DFT results

| crystal | space group | system | theory | remark | result |
|---|---|---|---|---|---|
| the reaction AlF3* → AlF2* + F* on Al-terminated RuAl(100) | - | - | harmonic transition-state theory on rev-vdW-DF2 | this method missed its lab check on barriers | log10 of the forward rate constant in s⁻¹ at 200 °C 2.0; log10 of the forward rate constant in s⁻¹ at 300 °C 4.0; log10 of the forward rate constant in s⁻¹ at 400 °C 5.3; log10 of the reverse rate coefficient in s⁻¹ per surface site at 300 °C, for unit coverages of the reacting species 8.5; log₁₀ of the surface reaction probability per collision from the gas phase at 300 °C 0.0 |
| amorphous In-Ga-Zn oxide (In:Ga:Zn = 10:1:1) | - | O atom (bonded to 4 In; 3.84 Å from the defect) at interstitial H (charge -1; as a hydroxyl; nearest metals In at 2.6 Å, In at 2.6 Å, In at 2.8 Å, In at 2.9 Å and In at 3.0 Å) | r2SCAN meta-GGA | such values missed their lab check; a learned potential made the glass; it may ionize in a larger cell; metals trap two of the electrons, and in HSE06 such forms are almost never as stable as charge +1; includes a lasting rearrangement of the glass | ¹⁷O quadrupolar coupling constant C_Q 3.19 MHz; asymmetry parameter η of the electric field gradient tensor 0.87 |
| amorphous multicomponent oxide with In, Ga and Zn cations in a mole ratio of 2:2:1 | - | Zn atom (bonded to 4 O; 2.49 Å from the defect) at interstitial H (charge -1; as H on metal; nearest metals In at 1.9 Å, In at 2.0 Å, Zn at 2.5 Å, Ga at 2.7 Å and Zn at 3.1 Å) | HSE06 on r²SCAN geometries | such values missed their lab check; a learned potential made the glass; usually not the lowest form at this charge; includes a lasting rearrangement of the glass | nuclear quadrupole coupling constant C_Q of ⁶⁷Zn -26.1 MHz |
| Al | Fm-3m | Mn-O pair (Mn on Al's site and interstitial O), 108-site supercell | r2SCAN meta-GGA | - | distance between the manganese and oxygen atoms in the most energetically favorable arrangement found 4.35 Å |
| P6₃mc phase of GaN with 1.39% of its nitrogen atoms replaced by selenium (6.1×10²⁰ cm⁻³) | - | periodic dopants in the neutral charge state, lattice vectors of the r2SCAN-relaxed undoped host, spin-orbit effects omitted | r2SCAN meta-GGA | the same calculation in HSE06 missed its lab check | optical effective mass along the c axis (undoped host, rigid bands, same electron concentration) 0.343 m₀; optical effective mass perpendicular to the c axis (undoped host, rigid bands, same electron concentration) 0.386 m₀ |
| Si(111) terminated with one H per outermost Si atom | - | etch step (*Si)GeBr3 → *SiBr + GeBr2(g) (GeBr2 leaving), simulation cell with a 1.15 nm² cross-section parallel to the surface | r²SCAN+rVV10 | - | length of the Si–Br bond formed in the reaction, in the product geometry 2.26 Å |
| amorphous In-Ga-Zn oxide (In:Ga:Zn = 1:3:2) | - | Zn atom (bonded to 5 O at 1.95 to 2.26 Å), defect-free, quenched sample 3 | r2SCAN meta-GGA | such values missed their lab check; a learned potential made the glass | nuclear quadrupole coupling constant C_Q of ⁶⁷Zn 18.9 MHz; asymmetry parameter η of the electric field gradient tensor 0.77 |
| Mg at the Σ11 (113)[1-10] symmetric tilt grain boundary in fcc Ir | - | one solute atom per 0.86 nm² | r2SCAN meta-GGA | this method missed its lab check | energy change on moving the solute from a substitutional site in bulk Ir to the most stable segregation site -0.21 eV |
| hydroxylated m-ZrO₂(1̄11) surface (4.5 bridging OH/nm²) | - | tricarbonyl(trimethylenemethane)ruthenium adsorbed on a full inhibitor layer of 3-hexyne (bound by hexyne + H* → C6H11*; 3.0 per nm²), less one molecule per cell,, cell footprint 1.33 nm² | optB88-vdW//r²SCAN+rVV10 | not checked against measurements; includes a rearrangement of the surface; the reference layer relaxed to a lower form | molecular E_ads, negative for exothermic adsorption -0.76 eV |
| Ba₃Hg₁₀In | Immm | r2SCAN-optimized geometry with lattice parameters a < b < c | DFT (PBEsol) | - | mean Fermi velocity v_F 5.11 ×10⁵ m/s |
| the aqueous conversion of [Mn(NH3)(OH)(H2O)4]⁺ (octahedral, sextet) to [Mn(NH3)(OH)(H2O)3]⁺ (trigonal bipyramidal, sextet) | - | balanced by liquid water | ωB97M-V/SMD//B3LYP-D4 with no outer waters | not checked against measurements | ΔG⦵ at 25 °C 2.5 kJ/mol |
| splitting of Si(CH₃)₃–CH₃ (a cluster mimicking low-k organosilica) at the Si–C bond by OH⁻ under aqueous conditions | - | 3 extra explicit H2O, [etchant] = 1 M, direct route, no adduct | ωB97M-V/SMD//B3LYP-D4 | this method missed its lab check; B3LYP-D4 and ωB97M-V disagree, so the saddle may be misplaced | maximum Gibbs energy rise from the reactants or any minimum to a later transition state at 25 °C 171.1 kJ/mol; lg(k/s⁻¹) per bond from Eyring theory at 25 °C and c(etchant) = 1 mol/L -17.2; log k_2 (Eyring, per bond, k_2 in M⁻¹ s⁻¹, 25 °C, infinite dilution) -17.2 |